First-principles data

With r2SCAN+rVV10, we obtain for Ag2 Se4 Ta1 in P-42m a λ at the reflectance dip of 740 nm and a reflectivity at the bottom of the spectral dip of 12 %.
Calculations on La1 Sn1 Zn1 in P6₃/mmc with r2SCAN yield a λ at the reflectance dip of 500 nm and a reflectivity at the bottom of the spectral dip of 39 %.
Calculations on Au2 P2 S6 in C2/m with r2SCAN+rVV10 yield a λ at the reflectance dip of 460 nm and a reflectivity at the bottom of the spectral dip of 20 %.
With r2SCAN, we obtain for Mg5 Zr1 in C2/m a λ at the reflectance dip of 610 nm and a reflectivity at the bottom of the spectral dip of 65 %.